First-principles data

Compound & Symmetry & System & Method & Remark & Result \\
\hline
bare, unpassivated (110) RuAl & - & Ru atom (in O3Ru; bonded to 3 O, and to 2 Ru of the surface) of reacted RuO4 (split into O2Ru (on Al and Ru) and 2 × O (on Al and Ru)), surface coverage 1.00 nm⁻² & PBEsol ΔSCF on r2SCAN+rVV10 geometries & its lab check passed, but had no case like this; other products may be lower; less sure for a transition metal in a compound & Ru 3d5/2 BE shift from the substrate signal 2.09 eV \\
the product complex of the gas-phase ligand exchange NbF5 + Zn(C2H5)2 → Nb(C2H5)F4 + Zn(C2H5)F & - & singlet & ωB97X-D3(BJ) & - & ΔS(298 K, 1 bar) relative to separated reactants -165.4 J/(mol K); F···Zn separation in the shorter of the additional bonds joining the reactants 2.13 Å; F-Zn Mayer bond index for the shorter of the additional bonds between the reactant fragments 0.22; r(F-Zn) for the longer additional inter-reactant bond 2.16 Å; Mayer bond order of the longer additional F-Zn bond between the two reactants 0.21; net charge of the first reactant fragment from Hirshfeld population analysis -0.26 e \\
gaseous RuCpMe(CO)2 & - & name: dicarbonyl(cyclopentadienyl)(methyl)ruthenium & ωB97M-V without VV10//ωB97X-D3(BJ) & not checked against measurements & mean static electronic polarisability 19.0 Å^3 \\
tetragonal iridium dioxide (IrO2) & #136 & fluorine in an interstitial position, F incorporated from HF with loss of H2, at its preferred site coordinated to 2 Ir and 6 O & r2SCAN+rVV10 on rescaled r2SCAN geometries & not checked against measurements & solution energy without ZPE correction 4.51 eV; impurity solution energy after r2SCAN zero-point correction 4.47 eV \\
gas-phase reaction HCl + SiH(OSiH3)3 → H2 + SiCl(OSiH3)3 & - & second reactant: a molecular model of a hydride; surface modeled: silica & ωB97M-V//ωB97X-D3(BJ) & - & Eckart tunneling correction factor for the highest transition state at 100 °C 1.3; Eckart tunneling correction factor for the highest transition state at 200 °C 1.1; Eckart tunneling correction factor for the highest transition state at 300 °C 1.1; Eckart tunneling correction factor for the highest transition state at 400 °C 1.1 \\
diamond cubic elemental silicon & - & nickel substitutional, charge state 0, 1×10²⁰ defects per cm³ & r2SCAN + T-matrix and Boltzmann transport & this method missed its lab check; the change in the bonds probably reaches beyond the atoms calculated; rough, as its electronic state depends on the k-points; rough, as an atom is too loosely held to be harmonic & 300 K lattice thermal conductivity with phonon MFPs boundary-limited to 20 nm 11.6 W/(m·K); 300 K lattice thermal conductivity with phonon MFPs boundary-limited to 100 nm 19.7 W/(m·K); 300 K lattice thermal conductivity with phonon MFPs boundary-limited to 1000 nm 25.7 W/(m·K) \\
ferroelectric o-phase (Pca21) Hf0.5Zr0.5O2 (001) layer between two grounded N-terminated MoN (0001) contacts & - & 8-cation-plane slab with ordered cations, MoN in the NiAs structure epitaxially strained to the slab, atomically abrupt contacts, no domain walls, zero of polarization at cubic fluorite & RPBE on r2SCAN+rVV10 geometries & the same calculation in r2SCAN+rVV10 missed its lab check; the electrode is strained by up to 8.1%; an electrode reconstructed; includes any change in the interface's bonding & ferroelectric modulation of the electron barrier height (polarisation away from minus towards the electrode) -0.37 eV \\
atomic H adsorbed on GaAs(100)-(2×2), ending in As dimers with one H each & - & coverage 0.78 per nm², reacted: H2 (with H from the surface, unbound) & ωB97M-V//r2SCAN+rVV10 & not checked against measurements; other products may be lower & reactive adsorption energy from the gas (negative if exothermic) -1.51 eV \\
dissociation of adsorbed SiCl(CH3)3 into adsorbed Si(CH3)3 and Cl on Ir(111) & - & - & harmonic transition-state theory on r2SCAN+rVV10//rev-vdW-DF2 & the same calculation in rev-vdW-DF2 missed its lab check on barriers & log10(k_1/s⁻¹), forward step, T = 200 °C 3.2; log10(k_1/s⁻¹), forward step, T = 300 °C 4.7; log10(k_1/s⁻¹), forward step, T = 400 °C 5.8; 300 °C reverse rate constant per site at unit coverages, log10(k/s⁻¹) -2.2; log10 of the reaction probability per gas-surface collision at 300 °C -4.4 \\
4H-carborundum & - & platinum replacing carbon, 4H polytype, quasicubic carbon site, +2 charge state, defect density 1 × 10²⁰ cm⁻³, without phonon-electron scattering & HSE06 (partly with r2SCAN force constants) + T-matrix and Boltzmann transport & the same calculation in r2SCAN missed its lab check on dopants that give free carriers; from a small supercell, whose images affect the defect strongly & average inverse relaxation time for phonon-defect scattering at 2 THz (mass term only) 5.1 ns⁻¹; average inverse relaxation time for phonon-defect scattering at 3 THz (mass term only) 68 ns⁻¹; average inverse relaxation time for phonon-defect scattering at 4 THz (mass term only) 830 ns⁻¹; average inverse relaxation time for phonon-defect scattering at 6 THz (mass term only) 140 ns⁻¹; average inverse relaxation time for phonon-defect scattering at 8 THz (mass term only) 63 ns⁻¹; average inverse relaxation time for phonon-defect scattering at 12 THz (mass term only) 80 ns⁻¹ \\
methylated amorphous SiO2 as a model for SiOCH, with 2.8 Si–CH3 nm⁻² and 1.4 OH nm⁻² & - & reaction O-H* + Hf(OiPr)4 → O-Hf(OiPr)3* + iPrOH (Hf(OiPr)4 = tetraisopropoxohafnium), 1.45 nm² of surface per supercell & rev-vdW-DF2//r2SCAN+rVV10 & r2SCAN+rVV10 missed its lab check on barriers; one patch of a glass that a learned potential made; the slab may have a lower form & activation barrier from the adsorbed state 0.18 eV; apparent barrier (transition state vs. separated reactants) -1.01 eV \\
bare (110)-oriented surface of rutile-structured TiO2 & - & C atom (in C6H18HfN3; bonded to 3 H and N; one of 6 alike) of the adsorbed product of the step Hf(NMe2)4 → Hf(NMe2)3* + NMe2*, surface coverage 0.87 nm⁻² & r2SCAN ΔSCF on r2SCAN+rVV10 geometries & its lab check passed, but had no case like this; the product may have lower forms & C 1s core ionization energy (relative to the vacuum level of the surface with no adsorbate, calibrated using one experimental peak) 290.88 eV \\